Computed values

formula  case  method  remark  C_Q(⁶⁷Zn) [MHz]
amorphous InGaZnO4 (a-InGaZnO4)  Zn atom (bonded to 4 O; 3.28 Å from the defect) at interstitial H (charge +1; as a hydroxyl; nearest metals Ga at 2.5 Å, In at 2.6 Å, In at 2.7 Å, In at 2.9 Å and Ga at 2.9 Å)  LAK on r²SCAN geometries  such values missed their lab check; a learned potential made the glass; includes a lasting rearrangement of the glass  -29.3
amorphous In-Ga-Zn oxide (In:Ga:Zn = 4:2:3)  Zn atom (bonded to 4 O; 3.79 Å from the defect) at interstitial H (charge -1; as H on metal; nearest metals Zn at 1.6 Å, In at 2.1 Å, In at 2.9 Å, In at 3.0 Å and In at 3.1 Å)  LAK on r²SCAN geometries  such values missed their lab check; a learned potential made the glass; usually not the lowest form at this charge  -19.8